Calculated properties

ErAuAl (Pnma) by DFT (r2SCAN) → DOS(E_F) (with SOC) 0.50 per eV per atom
TiRh4Ga3 (P4/mmm) by DFT (r2SCAN) → electric field gradient V_zz at Ti 0.07 ×10²¹ V/m², quadrupole asymmetry parameter for titanium 0.00, Ti quadrupolar coupling magnitude 0.414 MHz, highest nuclear quadrupole resonance frequency of titanium 0.089 MHz, electric field gradient V_zz at Rh -2.38 ×10²¹ V/m², quadrupole asymmetry parameter for rhodium 0.51
hexagonal CuSb (P6₃/mmc) by DFT (r2SCAN) → n(Cu 3d) per atom summed over filled states 9.7, E_F-referenced center of mass of the occupied Cu 3d partial DOS -3.66 eV, n(Sb 5s) per atom summed over filled states 1.8, E_F-referenced center of mass of the occupied Sb 5s partial DOS -9.48 eV, n(Sb 5p) per atom summed over filled states 3.5, E_F-referenced center of mass of the occupied Sb 5p partial DOS -3.64 eV
cubic EuRhF₆ (Fm-3m) by DFT (r2SCAN) → Eu local moment 6.01 μ_B, Rh local moment -0.10 μ_B
PdPtAuSn (I-4m2) by DFT (r2SCAN) → unscreened Drude plasma energy 6.52 eV, unscreened plasma energy (minimum over polarisation directions) 5.82 eV, lowest plasmon frequency 20.26 eV, localized surface plasmon resonance quality factor −ε_1/ε_2 at 633 nm 0.06, fraction of incident sunlight absorbed by an opaque specimen 38 %, luminous transmittance T_lum for a 10 nm thin film 31 %
tetragonal LiBaAgSiS₄ (I-4) by DFT (r2SCAN) → electric field gradient V_zz at Ba -1.83 ×10²¹ V/m², quadrupole asymmetry parameter for barium 0.00, Ba quadrupolar coupling magnitude 10.5 MHz, highest nuclear quadrupole resonance frequency of barium 5.23 MHz, electric field gradient V_zz at Si 0.25 ×10²¹ V/m², quadrupole asymmetry parameter for silicon 0.00
C14 HoOs₂ by DFT (r2SCAN) → bandwidth of hyperbolic dispersion 0.00 eV, mean imaginary part of the interband dielectric function from 800 to 2500 nm 49
orthorhombic Ba₃Pt₄Al₄ (Cmcm) by DFT (r2SCAN) → first-neighbor distance r(Pt–Al) 2.49 Å, first-neighbor distance r(Ba–Pt) 3.33 Å
monoclinic HfSnF₆ (P2/c), 119Sn Mössbauer effect by r2SCAN+rVV10 → Sn Mössbauer isomer shift with respect to CaSnO₃ or SnO₂ 4.19 mm/s, Sn Mössbauer ΔE_Q 0.97 mm/s, electric field gradient V_zz at Sn -11.5 ×10²¹ V/m², quadrupole asymmetry parameter for tin 0.26
CePd2Ge (Pnma) by DFT (r2SCAN) → n(Ce 5d) per atom summed over filled states 2.0, E_F-referenced center of mass of the occupied Ce 5d partial DOS -2.80 eV, n(Ce 4f) per atom summed over filled states 1.2, E_F-referenced center of mass of the occupied Ce 4f partial DOS -0.32 eV, n(Pd 4d) per atom summed over filled states 9.2, E_F-referenced center of mass of the occupied Pd 4d partial DOS -3.46 eV
monoclinic Tl₂MgUSe₄ (P2/m) by r2SCAN+rVV10 → mean atoms-in-molecules (AIM) charge on Tl 0.56 e, mean atoms-in-molecules (AIM) charge on Mg 1.68 e, mean atoms-in-molecules (AIM) charge on U 1.96 e, mean atoms-in-molecules (AIM) charge on Se -1.19 e
monoclinic C₁₀H₁₄ClN₅O₄ (P2₁/m) by r2SCAN+rVV10 → convex hull distance ΔE_hull 163 meV atom⁻¹, cohesive energy E_c 4.71 eV/atom, crystal density 1.64 g/cm³
rhombohedral Sr₂Rh₂Zn₁₅ (R-3m) by DFT (r2SCAN) → electric field gradient V_zz at Sr -0.84 ×10²¹ V/m², quadrupole asymmetry parameter for strontium 0.00, Sr quadrupolar coupling magnitude 6.22 MHz, highest nuclear quadrupole resonance frequency of strontium 1.04 MHz
tetragonal Ni₃P (trinickel phosphide) (I-4) by DFT (r2SCAN) → imaginary dielectric function ε_2 (interband only) at 0.5 eV 78, imaginary dielectric function ε_2 (interband only) at 0.75 eV 50, imaginary dielectric function ε_2 (interband only) at 1 eV 36, imaginary dielectric function ε_2 (interband only) at 1.25 eV 27, imaginary dielectric function ε_2 (interband only) at 1.5 eV 26, imaginary dielectric function ε_2 (interband only) at 2 eV 19
rhombohedral La₂ZnPtO₆ (R-3) by DFT (r2SCAN) → convex hull distance ΔE_hull 12 meV atom⁻¹, cohesive energy E_c 5.65 eV/atom, crystal density 8.41 g/cm³, DFT+SOC formation energy -2.457 eV/atom
rhombohedral YRhPd₂Ga₄ (R-3m) by DFT (r2SCAN) → (ρλ)_max (worst transport axis) 30.2 ×10⁻¹⁶ Ω m²